Within RPBE on rescaled r2SCAN geometries, a free-standing 0.45 nm diameter [001] nanowire of ruthenium silicide (Ru₂Si) (Pnma) (9-atom Ru₆Si₃ repeat unit) (remark: partly reconstructed from the ideal cut) is found to have a largest local magnetic moment on any atom of 0.83 μB, a minimum local magnetic moment (negative if antiparallel to the largest) of -0.38 μB and a summed site magnetic moments Σm_i per 9-atom cell of 0.73 μB.
wurtzite GaN containing 16.7 at.% gadolinium relative to total cations (zero stress, single Ga₄₀Gd₈N₄₈ SQS, homogeneous polarization switching via the nonpolar h-BN-like phase) was studied in r2SCAN+rVV10 (remark: this method missed its lab check; real films switch at far lower fields), where its forward-switching intrinsic E_c, from the steepest gradient of the energy–polarization path equals 31.1 MV/cm and its theoretical intrinsic coercivity from the steepest slope of the polarization-reversal path, backward equals 30.7 MV/cm.